Simulation summary

According to DFT (r2SCAN), Ba6Sn3Al2In (Cm) has a mean bond length at the Al site for 3-fold coordination of 2.782 angstrom and a mean bond length at the In site for 3-fold coordination of 2.940 angstrom.

At the DFT (r2SCAN) level, Sc3Au2Al4 (C2/m) shows a mean bond length at the Al site for 3-fold coordination of 2.574 angstrom.